Computed values

When Bi5In2O12 in C2/m is calculated with r2SCAN, the calculated band gap with spin-orbit coupling is 0.00 eV.

We ran r2SCAN+rVV10 on trigonal PtTeS in P3m1 and found that its plasma frequency is 2.50 eV, its rms Fermi velocity is 4.62 ×10⁵ m/s, its resistivity times mean free path is 39.6 ×10⁻¹⁶ Ω m², its lowest plasma frequency is 2.39 eV, its highest plasma frequency is 2.55 eV and its resistivity times mean free path along best axis is 39.4 ×10⁻¹⁶ Ω m².

When InTa2Te4 in Imm2 is calculated with r2SCAN+rVV10, the quadrupole coupling size (Ta) is 1086 MHz and the highest NQR line (Ta) is 233 MHz.

When tetragonal NbPt12In3 in P4/mmm is calculated with r2SCAN, the states at the Fermi level is 0.53 per eV per atom.